DFT results

1. hexagonal GaN, complex formed by a vacant gallium site and aluminum substituting for gallium, charge 0, spin 3/2, about Cs symmetry, nucleus: Ga with 4 N at 1.92 to 1.96 Å, 1.92 Å from the atom with the most spin, mean of 2 alike, the higher in isotropic coupling's size of 2 such: HSE06 (remark: the isotropic part lacks core polarization) smallest-magnitude principal value of the ⁶⁹Ga hyperfine tensor -30.9 MHz, gallium-69 hyperfine parameter along the principal axis of second-strongest coupling -31.6 MHz, ⁶⁹Ga A-tensor eigenvalue of largest magnitude -32.4 MHz